Calculated properties

When an O atom (bonded to 4 In at 2.06 to 2.57 Å) in a-InGaZnO4 at a low density of 4.75 g/cm³ (defect-free, quenched sample 3) is calculated with DFT (r2SCAN) (remark: such values missed their lab check; a learned potential made the glass), the ¹⁷O C_Q is 4.53 MHz and the EFG asymmetry parameter η is 0.43.